Calculated properties

When the F_O–Mg_Al center in rhombohedral lanthanum aluminate (R-3c, No. 167) (in its lowest form at each charge) is calculated with HSE06 (remark: rough, as the host's stress is far from linear; the supercell may bias an open shell's anisotropy; not checked against measurements), the ∂E^f/∂ε_biax, (001) plane, tensile ε > 0, q = +2, E_F = VBM is -259 meV/%, the dE_f/dε for uniaxial stress ∥ [100] (ε > 0 in tension, q = +2, E_F = E_VBM, min. over orientations) is -81 meV/% and the formation energy change per unit tensile strain under [100] uniaxial stress, highest value over orientations, q = +2, E_F at the valence band maximum is -30 meV/%.
When B on Si's site next to interstitial Na in alpha-quartz SiO2 (P3221) (in its lowest form at each charge) is calculated with r2SCAN (remark: the supercell may bias an open shell's anisotropy; not checked against measurements), the ∂E^f/∂ε_biax, (001) plane, tensile ε > 0, q = +1, E_F = VBM is -64 meV/%, the dE_f/dε for uniaxial stress ∥ [100] (ε > 0 in tension, q = +1, E_F = E_VBM, min. over orientations) is -86 meV/% and the formation energy change per unit tensile strain under [100] uniaxial stress, highest value over orientations, q = +1, E_F at the valence band maximum is 35 meV/%.
We ran HSEsol on the F_O–Y_Hf center in monoclinic hafnium oxide (P21/c, No. 14) (in its lowest form at each charge) (remark: the supercell may bias an open shell's anisotropy; not checked against measurements) and found that its ∂E^f/∂ε_biax, (001) plane, tensile ε > 0, q = +1, E_F = VBM is -109 meV/% and its strain derivative of the defect formation energy under uniaxial tension along [100], charge state +1, Fermi level at the VBM is -26 meV/%.
We ran r2SCAN on Cl on O's site next to Nb on Zr's site in monoclinic ZrO2 (P21/c) (in its lowest form at each charge) (remark: the supercell may bias an open shell's anisotropy; not checked against measurements) and found that its biaxial strain coefficient of the formation energy, (001) plane, tensile strain positive, charge state q = 0 is -214 meV/% and its dE_f/dε (uniaxial stress ∥ [100], tensile ε > 0, q = 0) is -11 meV/%.
We ran HSE06 on the C_Al–Mg_Al center in alpha-alumina (R-3c, No. 167) (in its lowest form at each charge) (remark: the supercell may bias an open shell's anisotropy; not checked against measurements) and found that its ∂E^f/∂ε_biax, (001) plane, tensile ε > 0, q = -1, E_F = VBM is -46 meV/%, its dE_f/dε for uniaxial stress ∥ [100] (ε > 0 in tension, q = -1, E_F = E_VBM, min. over orientations) is -25 meV/% and its formation energy change per unit tensile strain under [100] uniaxial stress, highest value over orientations, q = -1, E_F at the valence band maximum is 0 meV/%.
We ran DD-r2SCAN on the Sc_Hf–Ta_Hf center in HZO (Pc, No. 7) (an ordered alloy, in its lowest form at each charge) (remark: the supercell may bias an open shell's anisotropy; not checked against measurements) and found that its ∂E^f/∂ε_biax, (001) plane, tensile ε > 0, q = -1, E_F = VBM is 31 meV/% and its strain derivative of the defect formation energy under uniaxial tension along [100], charge state -1, Fermi level at the VBM is 39 meV/%.
We ran DD-r2SCAN on the F_O–Zr_La center in hexagonal lanthanum oxide (in its lowest form at each charge) (remark: the supercell may bias an open shell's anisotropy; not checked against measurements) and found that its ∂E^f/∂ε_biax, (001) plane, tensile ε > 0, q = +1, E_F = VBM is 50 meV/%, its dE_f/dε for uniaxial stress ∥ [100] (ε > 0 in tension, q = +1, E_F = E_VBM, min. over orientations) is -38 meV/% and its formation energy change per unit tensile strain under [100] uniaxial stress, highest value over orientations, q = +1, E_F at the valence band maximum is 43 meV/%.